DFT results

the reaction Si(CH3)3(OC(CF3)(CHC(CF3)(O)))* → hfac* + Si(CH3)3* on Ir(111) (hfac: hexafluoroacetylacetonate) was studied in RPBE//rev-vdW-DF2 (remark: not checked against measurements), where its reaction energy with each species adsorbed separately equals -0.05 eV.